Computed values

Formula; Symmetry; System; Method; Average nearest-neighbor outward relaxation at the defect site [Å]; Displacement d_max of the most displaced host atom [Å]
Ge3Sn3N8; C2; neutral N vacancy (site 2 of 4), 28-atom cell; PBEsol; -0.137; 0.310
Ga1 In4 P5; #8; neutral missing phosphorus atom (site 1 of 5), supercell of 30 atoms; PBEsol; -0.309; 0.342
TiNi5; F-43m; neutral Ni-on-Ti antisite, 24-atom cell; LDA; -0.006; 0.008
ZrN; P63/mmc; neutral N vacancy, 36-atom cell; PBEsol; 0.044; 0.082
wurtzite AlAs; #186; neutral aluminum-on-arsenic antisite defect, supercell of 36 atoms; r²SCAN; 0.102; 0.118
VNbO4; Imm2; neutral V vacancy, 24-atom cell; PBEsol; 0.216; 0.347
Ba1 Hf1 S3; #221; neutral missing sulfur atom, supercell of 40 atoms; PBE; 0.131; 0.258
MoGeSi; I4mm; neutral Mo vacancy, 27-atom cell; LDA; -0.018; 0.094
rocksalt HfC; -; neutral missing hafnium atom, supercell of 32 atoms; PBEsol; 0.091; 0.091
In1 P4 Y3; #221; neutral missing phosphorus atom (next to 6 Y), supercell of 32 atoms; r²SCAN; 0.060; 0.060
rock-salt YAs; Fm-3m; neutral As vacancy, 32-atom cell; PBEsol; 0.052; 0.052
Al3P2As; P3m1; neutral P-on-Al antisite (next to 4 P), 24-atom cell; PBE; -0.001; 0.080
Al1 As5 Ga4; #160; neutral gallium-on-arsenic antisite defect (site 1 of 5), supercell of 30 atoms; PBE; -0.001; 0.052
WMoSe2Te2; P3m1; neutral Se vacancy (next to 3 W), under +2.25% of biaxial strain in the (0001) plane, 24-atom cell; rev-vdW-DF2; -0.105; 0.129
Ba2 O6 Ti1 Zr1; #225; neutral titanium-on-zirconium antisite defect, supercell of 40 atoms; PBE; -0.073; 0.169
C2 Ge5 Si1; #156; neutral missing carbon atom (site 2 of 2), supercell of 32 atoms; PBEsol; -0.282; 1.431